First-principles data

AlMe2Cl adsorbed on Si0.5Ge0.5(100)-(2×1), with one H on each dimer atom, coverage 0.82 × 10¹⁴ cm⁻², molecular state by RPA+rSE@PBEsol//r²SCAN+rVV10 (remark: not checked against measurements; one random arrangement of the alloy; counts from the monomer, though the vapour can be largely dimers) -> energy of adsorption, negative when adsorption is favorable -0.68 eV
In-Ga-O in the amorphous phase (In:Ga at. ratio 1:1), Ga atom (bonded to 4 O; 3.58 Å from the defect) at interstitial H (charge +1; as a hydroxyl; nearest metals Ga at 2.4 Å, In at 2.6 Å, Ga at 2.9 Å, In at 3.0 Å and In at 3.2 Å) by HSE06 on r²SCAN geometries (remark: such values missed their lab check; a learned potential made the glass) -> ⁷¹Ga quadrupolar coupling constant C_Q -9.4 MHz